According to r2SCAN+rVV10 shifted to the HSE06 gap, Pb2US4 (space group Pbam) has a calculated excess of the optical onset over the energy gap of 0.20 eV, a threshold energy for direct absorption of 10 per micrometer of 2.80 eV, a 589 nm absorption coefficient due to k-conserving transitions of 0.78 per μm and an ideal solar cell efficiency for a 0.5 μm thick absorber with direct absorption only of 18.1 %.
At the r2SCAN+U level, NaVH3BP2O10 (space group C2/c) shows an atomic volume of 10 Å³ per atom.
At the r2SCAN level, Pb4(BO3)2(SO4) (space group P2_1/c) shows a mean net atomic charge of Pb from Bader analysis of 1.47 e, a mean net atomic charge of B from Bader analysis of 2.40 e, a mean net atomic charge of S from Bader analysis of 4.04 e and a mean net atomic charge of O from Bader analysis of -1.47 e.
At the r2SCAN shifted to the HSE06 gap level, AgTiO3 (space group P-1) shows a calculated excess of the optical onset over the energy gap of 0.06 eV, a threshold energy for direct absorption of 10 per micrometer of 1.37 eV, a 589 nm absorption coefficient due to k-conserving transitions of 13 per μm and an ideal solar cell efficiency for a 0.5 μm thick absorber with direct absorption only of 31.0 %.
According to HSE06, CuAu (space group Pmma) has a calculated VBM–CBM gap of 0.0 eV.
At the r2SCAN level, Zr2Rh3Si4 (space group Cmce) shows a resistivity–mean free path product along the worst axis of 28.4 ×10⁻¹⁶ Ω m².
At the r2SCAN+U level, CoTaNbO6 (space group P4_2nm) shows a Néel temperature of 0.86 K, a mean-field transition temperature T_MF of 12 K and a θ_CW of -8.9 K.
According to r2SCAN, Rb4Nd3ErO8 (space group R-3m) has a formation enthalpy of -2.8 eV atom⁻¹.
At the r2SCAN level, Zr2IrZn16 (space group R3m) shows an average imaginary part of the interband relative permittivity (800–2500 nm) of 50.
According to r2SCAN, BaCa4Cu2N4 (space group P4/ncc) has a ΔE(VB1–VB2) of 0.00 eV.
At the r2SCAN+rVV10 level, K5AtCl4 (space group R-3m) shows an average electron effective mass of 0.41 m_e.
At the r2SCAN+rVV10 level, CuAuGa2Te4 (space group I-4) shows a ΔE(VB1–VB2) of 0.00 eV.
At the r2SCAN level, Pd13Te2 (space group P-1) shows a shortest Pd–Te distance of 2.66 Å and a Pd–Pd nearest-neighbor distance of 2.76 Å.
According to HSE06, ScI2Cl (space group C2/m) has a calculated VBM–CBM gap of 3.1 eV.
At the r2SCAN+rVV10 level, C3H8ON2 (space group Fdd2) shows a ΔE(VB1–VB2) of 0.00 eV.
At the r2SCAN level, ZrNbIr6 (space group P4/mmm) shows an ε′(633 nm) of 18 and an imaginary part of the dielectric function at 633 nm of 25.
At the r2SCAN level, YNi3Rh2 (space group Cmmm) shows a calculated VBM–CBM gap of 0.0 eV.
At the r2SCAN level, Ba3Al2Si4 (space group C2/m) shows a Si–Si nearest-neighbor distance of 2.39 Å, a shortest Al–Si distance of 2.46 Å and a shortest Ba–Si distance of 3.44 Å.
At the r2SCAN level, Li2BaV2O7 (space group R32) shows an average electron effective mass of 4.20 m_e.
At the r2SCAN level, LaNiRhGaP (space group P4/nmm) shows a magnitude of e²qQ/h at the Ni site of 6.29 MHz, a highest Ni NQR frequency of 3.14 MHz, an EFG tensor eigenvalue V_zz for Rh of -4.90 ×10²¹ V/m², a (V_xx − V_yy)/V_zz at the Rh site of 0.00, an EFG tensor eigenvalue V_zz for Ga of -2.12 ×10²¹ V/m² and a (V_xx − V_yy)/V_zz at the Ga site of 0.00.
At the r2SCAN+rVV10 shifted to the HSE06 gap level, P2S7 (space group P2_1/c) shows a threshold energy for direct absorption of 1 per micrometer of 3.06 eV, a calculated excess of the optical onset over the energy gap of 0.10 eV, a threshold energy for direct absorption of 10 per micrometer of 3.33 eV, a 589 nm absorption coefficient due to k-conserving transitions of 0.00 per μm and an ideal solar cell efficiency for a 0.5 μm thick absorber with direct absorption only of 3.7 %.
According to r2SCAN, Y5Ga2Sb (space group I4/mcm) has a dip position in the reflection spectrum of 440 nm and a reflectance at the dip of 34 %.
According to r2SCAN, Sr2Ni4ZnGe3 (space group P-4m2) has a 450 nm reflectance of 47 %, a 550 nm reflectance of 59 %, a 633 nm reflectance of 60 % and a 650 nm reflectance of 61 %.
According to r2SCAN+rVV10, TlBiGeS4 (space group P2_1/c) has a mean net atomic charge of Tl from Bader analysis of 0.69 e, a mean net atomic charge of Bi from Bader analysis of 1.41 e, a mean net atomic charge of Ge from Bader analysis of 1.40 e and a mean net atomic charge of S from Bader analysis of -0.87 e.